First-principles data

| compound | space group | case | method | remark | result |
|---|---|---|---|---|---|
| tetragonal RuIrO4 | I41md | - | PBEsol | - | density of states N(E) averaged over approximately EF ± 0.4 eV 0.485 states/eV per atom; polycrystalline shear modulus in the Voigt-Reuss-Hill approximation 103.6 GPa; Hill-averaged Young's modulus 277.9 GPa; c11 533.3 GPa; c12 71.84 GPa; c13 212.6 GPa |
| tetragonal YCuP | I41md | - | r²SCAN+SOC | - | density of states N(E) averaged over approximately EF ± 0.4 eV 0.378 states/eV per atom |
| monoclinic Sr2Ca2Au | C2/m | neutral Au vacancy, supercell size: 30 atoms | PBEsol | - | density of states N(E) averaged over approximately EF ± 0.4 eV 1.127 states/eV per atom |
| CaMgAg6 | Pmm2 | - | HSE06 | - | density of states N(E) averaged over approximately EF ± 0.4 eV 0.258 states/eV per atom |
| TaVRh6 | P4/mmm | - | PBEsol | - | density of states N(E) averaged over approximately EF ± 0.4 eV 0.641 states/eV per atom |
| tetragonal Ca3MgIn12 | P4/mmm | neutral Ca vacancy (site 1 of 2), supercell size: 32 atoms | HSE06 | - | density of states N(E) averaged over approximately EF ± 0.4 eV 0.439 states/eV per atom |
| rhombohedral La3Ga6Si5Ge | R3 | - | PBEsol | - | density of states N(E) averaged over approximately EF ± 0.4 eV 0.372 states/eV per atom; energy of mixing ΔE_mix (reference states: LaGa2Ge2 and LaGa2Si2, both in space group P-3m1) -0.196 meV atom⁻¹ |
| hexagonal Mg2Cu3Zn | P63/mmc | substitutional Au impurity at the Zn site, site fraction 1/6 | PBEsol | - | density of states N(E) averaged over approximately EF ± 0.4 eV 0.354 states/eV per atom |
| hexagonal Zr5AgSn3 | P63/mcm | substitutional Cd impurity at the Ag site, site fraction 1/4 | r²SCAN | - | density of states N(E) averaged over approximately EF ± 0.4 eV 0.694 states/eV per atom |
| rhombohedral LaNiCu2 | R3m | - | HSE06 | - | density of states N(E) averaged over approximately EF ± 0.4 eV 0.434 states/eV per atom |
| orthorhombic Ge3Si6C | Imm2 | - | LDA | - | density of states N(E) averaged over approximately EF ± 0.4 eV 0.071 states/eV per atom |
| tetragonal Pd2ZrSi2 | I4/mmm | - | TPSS | - | density of states N(E) averaged over approximately EF ± 0.4 eV 0.505 states/eV per atom |
| La2Hf | Immm | - | LDA | - | density of states N(E) averaged over approximately EF ± 0.4 eV 1.551 states/eV per atom |
| orthorhombic MoWRu5Cu | Amm2 | - | WC | - | density of states N(E) averaged over approximately EF ± 0.4 eV 0.789 states/eV per atom |
| tetragonal V5Rh4Pd | P4/mmm | substitutional Ti impurity at the vanadium site (site 1 of 3), 20% Ti doping | HSE06 | doubtful: the k-mesh, or the interpolation on it, may be too coarse | density of states N(E) averaged over approximately EF ± 0.4 eV 0.782 states/eV per atom |
| Hf6TiC5N2 | Cm | neutral C vacancy (site 1 of 5), 42-atom cell | HSE06 | doubtful: the average over energy may be far from the value at the Fermi level itself, and can even change the other way | density of states N(E) averaged over approximately EF ± 0.4 eV 0.157 states/eV per atom |
| tetragonal Y4Ir3Au | P4/mmm | - | HISS | - | density of states N(E) averaged over approximately EF ± 0.4 eV 0.326 states/eV per atom; polycrystalline shear modulus in the Voigt-Reuss-Hill approximation 63.93 GPa; Hill-averaged Young's modulus 164.3 GPa; c11 219.1 GPa; c12 69.33 GPa; c13 88.01 GPa |
| MgFeO2 | P4/mmm | - | mBEEF | - | density of states N(E) averaged over approximately EF ± 0.4 eV 0.528 states/eV per atom; DOS spin polarization near EF -99.99 %; largest local spin magnetic moment μ_spin 3.669 μ_B; energy of mixing ΔE_mix (reference states: FeO and MgO, both in space group Fm-3m) 49.91 meV atom⁻¹ |
| cubic HfPdZn2 | F-43m | - | PBEsol | - | density of states N(E) averaged over approximately EF ± 0.4 eV 0.402 states/eV per atom |
| tetragonal Lu3Sc3Ru4Al2 | I4/mmm | - | r²SCAN | - | density of states N(E) averaged over approximately EF ± 0.4 eV 0.474 states/eV per atom; energy of mixing ΔE_mix (reference states: Sc3Ru2Al and Lu3Ru2Al, both in space group P4/mmm) 12.49 meV atom⁻¹ |
| trigonal Pt3TeSSe4 | P3 | - | rev-vdW-DF2 | - | density of states N(E) averaged over approximately EF ± 0.4 eV 0.312 states/eV per atom |
| tetragonal Ti4AuIn3 | P4/mmm | substitutional Zn impurity at the In site (site 2 of 2), site fraction 1/12 | HSE06 | - | density of states N(E) averaged over approximately EF ± 0.4 eV 0.630 states/eV per atom |
| monoclinic Pd2TeSe3 | Pc | - | PBEsol | - | density of states N(E) averaged over approximately EF ± 0.4 eV 0.570 states/eV per atom |
| cubic Sc3MgO | Pm-3m | - | r²SCAN | - | density of states N(E) averaged over approximately EF ± 0.4 eV 0.607 states/eV per atom; polycrystalline shear modulus in the Voigt-Reuss-Hill approximation 67.82 GPa; Hill-averaged Young's modulus 162.7 GPa; c11 161.0 GPa; c12 54.91 GPa; c44 79.92 GPa |
| hexagonal YbCu2 | P63/mmc | substitutional Au impurity at the Cu site (site 2 of 2), 12.5% Au doping | r²SCAN | doubtful: the average over energy may be far from the value at the Fermi level itself, and can even change the other way | density of states N(E) averaged over approximately EF ± 0.4 eV 2.880 states/eV per atom |
| trigonal TaSnSSe3 | P3m1 | neutral Sn-on-S antisite defect, supercell size: 24 atoms | r²SCAN+D3(BJ) | - | density of states N(E) averaged over approximately EF ± 0.4 eV 0.334 states/eV per atom |
| hexagonal ZrMn6AlInSn4 | P-6m2 | - | r²SCAN | - | density of states N(E) averaged over approximately EF ± 0.4 eV 0.602 states/eV per atom; DOS spin polarization near EF -36.02 %; largest local spin magnetic moment μ_spin 3.684 μ_B; energy of mixing ΔE_mix (reference states: ZrMn6AlSn5 and ZrMn6AlIn5, both in space group P-6m2) -15.11 meV atom⁻¹ |
| tetragonal Sr2IrNi3Sn4 | P-4m2 | substitutional Co impurity at the Ni site (4-fold site), site fraction 1/12 | HSE06 | - | density of states N(E) averaged over approximately EF ± 0.4 eV 0.401 states/eV per atom |
| tetragonal TiAlN2 | I-42d | neutral Al vacancy, supercell size: 32 atoms | HSE06 | - | density of states N(E) averaged over approximately EF ± 0.4 eV 0.311 states/eV per atom |
| La5Ni2Sb | Fmmm | Si substituting for Sb, 1 in 4 | HSE06 | - | density of states N(E) averaged over approximately EF ± 0.4 eV 0.827 states/eV per atom |
| Mg2NiAg | P4/mmm | Zn substituting for Ag, 1 in 8 | HSE06 | - | density of states N(E) averaged over approximately EF ± 0.4 eV 0.335 states/eV per atom |
| monoclinic TaW3SSe7 | Cm | neutral Se vacancy (site 2 of 7), supercell size: 24 atoms | TASK | doubtful: the average over energy may be far from the value at the Fermi level itself, and can even change the other way | density of states N(E) averaged over approximately EF ± 0.4 eV 0.082 states/eV per atom |